First-principles data

hydroxylated monoclinic ZrO2 (-111) facet with 4.5 μ-OH groups per nm², surface Zr atom (bonded to 6 O, and to Br of the adsorbate; 1.5 Å below the adsorbate-free surface's top heavy atom; one of 2 alike) beside intact adsorbed HfBr4, areal coverage of 0.75 per square nanometer / r²SCAN on r²SCAN+rVV10 geometries (remark: a bond of the surface opens) / Bader atomic charge q(Zr) in the electronic ground state: 2.62 e / Bader charge on core-ionised Zr, counting the hole's positive charge: 2.65 e / range of initial-state Zr 3d5/2 core-level shifts among like atoms (max − min): 0.07 eV